gas-phase proton-transfer reaction ZrF₄ + HCl → ZrClF₃ + HF | CCSD(T)//ωB97X-D3(BJ) (remark: the same calculation in ωB97M-V missed its lab check on activation energies; the saddle lies below the separated products; its basis overbinds saddles with such heavy atoms, so the barrier is probably too low) | enthalpy barrier at 298 K with respect to the free reactants on the singlet potential energy surface 12.9 kJ mol⁻¹
HCl adsorbed on Al-terminated θ-CuAl2(001) | optB88-vdW//rev-vdW-DF2 (remark: the same calculation in rev-vdW-DF2 missed its lab check; some starts fell apart, so it may be short-lived) | E_ads (negative if bound) -0.26 eV